{"formula": "Pd7In", "sg": "Fm-3m", "xc": "r²SCAN", "lattice constant a [angstrom]": 7.901}
{"formula": "rhombohedral Al₂Ga₃P₂Sb₃", "sg": "R3m", "xc": "r²SCAN", "lattice constant a [angstrom]": 4.156, "length of lattice vector c [angstrom]": 51.02}
{"formula": "monoclinic Ge₄Si₃C₃", "sg": "Cm", "xc": "r²SCAN", "lattice constant a [angstrom]": 11.05, "lattice parameter b [angstrom]": 3.407, "length of lattice vector c [angstrom]": 8.842}
{"formula": "BaSr2InO", "sg": "P4/mmm", "xc": "r²SCAN", "lattice constant a [angstrom]": 5.210, "length of lattice vector c [angstrom]": 5.507}
{"formula": "monoclinic Pb₇S₃Se₄", "sg": "C2/m", "case": "arsenic incorporated on the sulfur sublattice (AsS) (site 2 of 2), 1-in-9 replacement", "xc": "r²SCAN", "lattice constant a [angstrom]": 7.433, "lattice parameter b [angstrom]": 4.288, "length of lattice vector c [angstrom]": 24.87, "average distance from the impurity site to the 6 nearest atoms [angstrom]": 2.972, "atomic volume change ΔΩ/Ω0 [%]": -0.188}
{"formula": "rhombohedral K₂RbSbBr₆", "sg": "R3", "case": "selenium incorporated on the bromine sublattice (SeBr) (site 2 of 2), 1-in-18 replacement", "xc": "HSE06", "lattice constant a [angstrom]": 8.160, "length of lattice vector c [angstrom]": 21.14, "average distance from the dopant site to its nearest neighbor [angstrom]": 2.479, "atomic volume change ΔΩ/Ω0 [%]": -0.793}
{"formula": "trigonal ordered Sn₀.₂₅Si₀.₂₅Ge₀.₅", "sg": "P3m1", "xc": "r²SCAN", "lattice constant a [angstrom]": 4.091, "length of lattice vector c [angstrom]": 13.71}
{"formula": "orthorhombic Sn₂SiGe₃", "sg": "Pmm2", "case": "nitrogen incorporated on the germanium sublattice (NGe) (next to 2 Ge and 2 Si), 1-in-12 replacement", "xc": "r²SCAN", "lattice constant a [angstrom]": 3.985, "lattice parameter b [angstrom]": 12.34, "length of lattice vector c [angstrom]": 6.164, "average distance from the impurity site to the 4 nearest atoms [angstrom]": 2.340, "atomic volume change ΔΩ/Ω0 [%]": -3.258}
{"formula": "monoclinic NiPd₂Fe", "sg": "P2/m", "xc": "PBEsol", "lattice constant a [angstrom]": 4.506, "lattice parameter b [angstrom]": 2.661, "length of lattice vector c [angstrom]": 4.618}
{"formula": "Sr2YAsO6", "sg": "R-3", "case": "Ge substituting for As, 1 in 4", "xc": "r²SCAN", "lattice constant a [angstrom]": 5.713, "length of lattice vector c [angstrom]": 13.85, "average distance from the impurity site to the 6 nearest atoms [angstrom]": 1.889, "atomic volume change ΔΩ/Ω0 [%]": 0.890}
{"formula": "Ta5VCN5", "sg": "P3m1", "xc": "r²SCAN", "lattice constant a [angstrom]": 2.930, "length of lattice vector c [angstrom]": 17.02}
{"formula": "TiMoS4", "sg": "P-6m2", "case": "Sb substituting for Ti, 1 in 4", "xc": "rev-vdW-DF2", "lattice constant a [angstrom]": 3.277, "length of lattice vector c [angstrom]": 12.16, "average distance from the impurity site to the 6 nearest atoms [angstrom]": 2.576, "atomic volume change ΔΩ/Ω0 [%]": 2.634}
{"formula": "orthorhombic Ni₃Pt", "sg": "Cmmm", "xc": "r²SCAN", "lattice constant a [angstrom]": 5.130, "lattice parameter b [angstrom]": 10.31, "length of lattice vector c [angstrom]": 3.596}
{"formula": "CaCu4As2", "sg": "R-3m", "case": "Hg substituting for Cu (next to 4 As and 6 Cu), 1 in 16", "xc": "r²SCAN", "lattice constant a [angstrom]": 4.135, "length of lattice vector c [angstrom]": 23.08, "average distance from the impurity site to the 10 nearest atoms [angstrom]": 2.755, "atomic volume change ΔΩ/Ω0 [%]": 2.664}
{"formula": "tetragonal SnTa₃", "sg": "P4/mmm", "xc": "r²SCAN", "lattice constant a [angstrom]": 4.442, "length of lattice vector c [angstrom]": 3.757}
{"formula": "PtAg4", "sg": "R-3m", "case": "Zn substituting for Ag (next to 12 Ag), 1 in 28", "xc": "r²SCAN", "lattice constant a [angstrom]": 2.843, "length of lattice vector c [angstrom]": 35.52, "average distance from the impurity site to the 12 nearest atoms [angstrom]": 2.847, "atomic volume change ΔΩ/Ω0 [%]": -0.504}
{"formula": "tetragonal Ba₂Se₃", "sg": "I4₁md", "case": "chlorine incorporated on the selenium sublattice (ClSe) (5-fold site), 1-in-18 replacement", "xc": "r²SCAN", "lattice constant a [angstrom]": 6.222, "length of lattice vector c [angstrom]": 16.76, "average distance from the dopant site to its nearest neighbor [angstrom]": 3.189, "atomic volume change ΔΩ/Ω0 [%]": -0.284}
{"formula": "Pt2Pd4B", "sg": "Fddd", "xc": "r²SCAN", "lattice constant a [angstrom]": 5.738, "lattice parameter b [angstrom]": 8.027, "length of lattice vector c [angstrom]": 17.18}
{"formula": "ZrSn3S4Se4", "sg": "C2/m", "case": "I substituting for S (next to 2 Sn and 1 Zr), 1 in 8", "xc": "r²SCAN", "lattice constant a [angstrom]": 13.12, "lattice parameter b [angstrom]": 7.593, "length of lattice vector c [angstrom]": 7.730, "average distance from the impurity site to the 3 nearest atoms [angstrom]": 3.037, "atomic volume change ΔΩ/Ω0 [%]": 3.315}
{"formula": "tetragonal SrHfO3", "sg": "I4/mcm", "case": "Ir substituting for Hf, 1 in 8", "xc": "HSE06", "lattice constant a [angstrom]": 5.711, "length of lattice vector c [angstrom]": 8.264, "average distance from the impurity site to the 6 nearest atoms [angstrom]": 2.016, "atomic volume change ΔΩ/Ω0 [%]": -1.492}
{"formula": "filled skutterudite Ru₄PrP₁₂", "xc": "PBEsol", "lattice constant a [angstrom]": 8.009, "experiment": "a = 8.052 Å (filled skutterudite)"}
{"formula": "Sb4SeTe5", "sg": "Cm", "case": "I substituting for Te (site 3 of 5), 1 in 15", "xc": "rVV10", "lattice constant a [angstrom]": 7.678, "lattice parameter b [angstrom]": 4.363, "length of lattice vector c [angstrom]": 20.05, "average distance from the impurity site to the 6 nearest atoms [angstrom]": 3.375, "atomic volume change ΔΩ/Ω0 [%]": 0.681}
{"formula": "Ag2SiS3", "sg": "Cmc21", "case": "Sn substituting for Si, 1 in 6", "xc": "r²SCAN", "lattice constant a [angstrom]": 11.68, "lattice parameter b [angstrom]": 7.050, "length of lattice vector c [angstrom]": 6.359, "average distance from the impurity site to the 4 nearest atoms [angstrom]": 2.420, "atomic volume change ΔΩ/Ω0 [%]": 2.319}
{"formula": "tetragonal AlPt₄La₂Ge₃", "sg": "P-4m2", "xc": "r²SCAN", "lattice constant a [angstrom]": 4.360, "length of lattice vector c [angstrom]": 10.21}
{"formula": "Cd2Ge2P3As", "sg": "C2", "case": "Si substituting for As, 1 in 4", "xc": "r²SCAN", "lattice constant a [angstrom]": 12.29, "lattice parameter b [angstrom]": 5.821, "length of lattice vector c [angstrom]": 5.811, "average distance from the impurity site to the 4 nearest atoms [angstrom]": 2.501, "atomic volume change ΔΩ/Ω0 [%]": -0.157}
{"formula": "orthorhombic GaCoGe", "sg": "Pnma", "case": "iron incorporated on the cobalt sublattice (FeCo), 1-in-8 replacement", "xc": "r²SCAN", "lattice constant a [angstrom]": 7.765, "lattice parameter b [angstrom]": 3.995, "length of lattice vector c [angstrom]": 5.582, "average distance from the impurity site to the 10 nearest atoms [angstrom]": 2.480, "atomic volume change ΔΩ/Ω0 [%]": 0.282}
{"formula": "rhombohedral NbHf₄C₄N", "sg": "R-3m", "xc": "r²SCAN", "lattice constant a [angstrom]": 3.247, "length of lattice vector c [angstrom]": 39.64}
{"formula": "rhombohedral In₂Pd₇Sr₃", "sg": "R-3m", "case": "sodium incorporated on the strontium sublattice (NaSr) (20-fold site), 1-in-12 replacement", "xc": "r²SCAN", "lattice constant a [angstrom]": 5.727, "length of lattice vector c [angstrom]": 26.11, "average distance from the impurity site to the 20 nearest atoms [angstrom]": 3.485, "atomic volume change ΔΩ/Ω0 [%]": -0.639}
{"formula": "trigonal Rh₂SrO₆", "sg": "P-31m", "case": "nickel incorporated on the rhodium sublattice (NiRh), 1-in-6 replacement", "xc": "PBEsol", "lattice constant a [angstrom]": 5.127, "length of lattice vector c [angstrom]": 5.209, "average distance from the impurity site to the 6 nearest atoms [angstrom]": 1.849, "atomic volume change ΔΩ/Ω0 [%]": -1.698}
{"formula": "trigonal V₅Ba₅O₁₄", "sg": "P-3m1", "case": "arsenic incorporated on the oxygen sublattice (As(O)) (2-fold site), 1-in-14 replacement", "xc": "r²SCAN", "lattice constant a [angstrom]": 5.791, "length of lattice vector c [angstrom]": 12.66, "average distance from the dopant site to its nearest neighbor [angstrom]": 2.209, "atomic volume change ΔΩ/Ω0 [%]": 5.936}
{"formula": "RbKZnGe", "sg": "Amm2", "case": "Ba substituting for K, 1 in 8", "xc": "r²SCAN", "lattice constant a [angstrom]": 6.070, "lattice parameter b [angstrom]": 10.69, "length of lattice vector c [angstrom]": 8.044, "average distance from the impurity site to the 15 nearest atoms [angstrom]": 3.893, "atomic volume change ΔΩ/Ω0 [%]": -1.034}
{"formula": "triclinic TeSe₃O", "sg": "P1", "case": "arsenic incorporated on the selenium sublattice (AsSe) (site 4 of 6), 1-in-18 replacement", "xc": "r²SCAN", "lattice constant a [angstrom]": 4.391, "lattice parameter b [angstrom]": 6.271, "length of lattice vector c [angstrom]": 10.14, "average distance from the impurity site to the 2 nearest atoms [angstrom]": 2.591, "atomic volume change ΔΩ/Ω0 [%]": -3.796}